GaP(001)-(2×2):H, with the reaction site excluded from the H coverage, reaction CH3* → CH3(g) (desorption of a radical) at a surface P atom, one H on each dimer, a neighbouring P bears H, 1.18 nm² cell; r2SCAN+rVV10; length of the P-C bond before it breaks: 1.84 Å
In0.5Ga0.5P(001)-(2×2):H, with the reaction site excluded from the H coverage, reaction CH3* → CH3(g) (desorption of a radical) at a surface P atom, one H on each dimer, a neighbouring P bears H, 1.28 nm² cell; r2SCAN+rVV10 (remark: one random arrangement of the alloy); length of the P-C bond before it breaks: 1.84 Å